First-principles data

## In2AlAsSb2 (P3m1)
HSE results
calculated VBM–CBM gap: 0.00 eV

## tetragonal BaNi2As2 (I4/mmm), +2% uniaxial strain along [001], other dimensions held
MACE-MPA-0 (machine-learned potential) results
E_strained − E_unstrained: 1.506 meV per atom
uniaxial stress (tension positive): 1.092 GPa